Calculations on a (010) surface slab of Co₂IrW (film thickness ca. 9 Å, Miller–Bravais indices {10-10} in the underlying hexagonal lattice) with DFT-HSE06 (remark: doubtful) yield a work function φ of 5.04 eV.
With r2SCAN+rVV10, we obtain for a sheet of Hf2TiSe4Te2 [Cm] (2 layers) a near-Fermi-level density of states (DOS, window half-width ≈ 0.2 eV) of 0.210 states/eV per atom.
Calculations on Pb_In in In₂Hf₄BN [P3̄m1, no. 164] (1-in-8 replacement) with DFT-r2SCAN yield a unit-cell parameter a of 3.352 Å, a lattice parameter c of 14.70 Å, an average distance from the dopant site to its 12 nearest neighbors of 3.244 Å and a relative change in mean atomic volume of 0.228 %.
Calculations on In₄Au₄Te₇Se [Cm, no. 8] with MACE-MPA-0+D3(BJ) (machine-learned potential) yield a bulk modulus B_0 of 29 GPa.
With DFT-PBEsol, we obtain for the AgCo₃Ir₂ (112̄0) surface [P3m1, no. 156] (film 4.0 angstroms in thickness) a near-Fermi-level density of states (DOS, window half-width ≈ 0.2 eV) of 1.229 states/eV per atom, a spin polarization around the Fermi energy of -22.33 % and a largest local spin magnetic moment μ_spin of 1.928 μ_B.
Calculations on Ag3In [I4/mmm] with DFT (LDA) (remark: doubtful: the k-mesh, or the interpolation on it, may be too coarse) yield a near-Fermi-level density of states (DOS, window half-width ≈ 0.4 eV) of 0.303 states/eV per atom.
With DFT-r2SCAN, we obtain for the AlNi (112̄0) surface [P3m1, no. 156] (film 4.1 angstroms in thickness) a near-Fermi-level density of states (DOS, window half-width ≈ 0.2 eV) of 0.882 states/eV per atom.
Calculations on a neutral H interstitial in In3AsS2 [Immm] (30-atom cell) with DFT-r2SCAN yield a max. displacement of host atoms of 0.382 Å.
With r2SCAN+SOC, we obtain for neutral Teᵢ in ZnCd₆Se₃Te₄ [P1, no. 1] (28-site supercell, all Δμ = 0 relative to the elemental phases) (remark: doubtful: it includes the strain energy of another functional's geometry) an energy of formation of 1.89 eV.
With DFT-PBEsol, we obtain for Li2Sr2AsP [Pmc21] a harmonic mean of the directional hole effective masses of 0.335 m_0, a VRH shear modulus G of 31.07 GPa, an E_Hill of 75.30 GPa, a highest zone-center phonon frequency of the computed cell of 373.3 cm⁻¹, a mixing energy relative to LiSrAs and LiSrP in the Pnma structure of 3.053 meV/atom and a Poisson's ratio (Voigt–Reuss–Hill average) of 0.212.
Calculations on the (10-10) surface of TiPd7Cu4 [P-3m1] (11.1 Å film) with BEEF-vdW (remark: doubtful: the cell's symmetry or starting geometry may have kept it from a lower structure) yield a near-Fermi-level density of states (DOS, window half-width ≈ 0.2 eV) of 0.529 states/eV per atom.
Calculations on a two-dimensional (2D) nanosheet of HgCa₂I₄ [R3̄m, no. 166] (1-layer) with DFT (LDA) yield an effective mass of electrons of 0.54 m_0.
With DFT-r2SCAN, we obtain for the Al₉Nb₂Ta (100) surface [C2/m, no. 12] (film 8.5 angstroms in thickness) an average nearest-neighbor distance ⟨d_NN⟩ of 2.686 Å, a slab thickness d between the centres of the outermost atoms of 7.402 Å and a minimum interatomic distance of 2.624 Å.
Calculations on the TiLiTe₂ (101̄0) surface [P3̄m1, no. 164] (film 10.1 angstroms in thickness) with DFT-HSE06 yield a largest local spin magnetic moment μ_spin of 1.134 μ_B.
Calculations on I substituting for Te (site 1 of 2) in Sc8SiAs3Te4 [R-3m] (1 in 8) with DFT-HSE06 yield a near-Fermi-level density of states (DOS, window half-width ≈ 0.4 eV) of 0.347 states/eV per atom.
With DFT-HSE06, we obtain for the SnY₂C (101̄0) surface [P6₃/mmc, no. 194] (film 12.4 angstroms in thickness) (remark: doubtful) a work function φ of 3.39 eV.
With DFT-r2SCAN, we obtain for Sb_Ta (site 1 of 2) in PbTa₃S₆ [P6₃/mcm, no. 193] (1-in-12 replacement) an energy of substitution of 5.06 eV.
As measured, bulk PtTa (phase not stated) has a band gap of 0 eV (a metal, no gap). Calculations on the PtTa (110) surface [P4/nmm, no. 129] (film 11.8 angstroms in thickness) with HSE12s yield a computed electronic band gap of 0.00 eV.
With MS-B86bl, we obtain for SnAuMg₂ [P4/mmm, no. 123] an average electron speed at the Fermi level of 11.13 10⁵ m/s.
Calculations on neutral Hf_Ba in FeHfBa₂O₆ [Fm3̄m, no. 225] (calculated in a cell of 30 atoms) with DFT-HSE06 yield a near-Fermi-level density of states (DOS, window half-width ≈ 0.4 eV) of 0.028 states/eV per atom, a spin polarization around the Fermi energy of 99.18 %, a total spin magnetic moment of the cell of 14 μ_B and a largest local spin magnetic moment μ_spin of 4.169 μ_B.
Calculations on AgZn₈Se₉ [P1, no. 1] (close dopant pair) with optB88-vdW (remark: doubtful: it includes the strain energy of another functional's geometry) yield an energy change ΔE on forming the pair from isolated defects of -0.190 eV.
Calculations on Mg_Zn in Al₆Zn₂Fe [P31m, no. 157] (1-in-12 replacement) with DFT-HSE06 yield an energy of substitution of 0.76 eV.
Calculations on the GaSrN (100) surface [P4/nmm, no. 129] (film 9.4 angstroms in thickness) with WC yield a work function φ of 2.86 eV.
With PET-OMAD-S (machine-learned potential), we obtain for LaCaBa₂Te₄ [P2/m, no. 10] a bulk modulus B_0 of 38 GPa.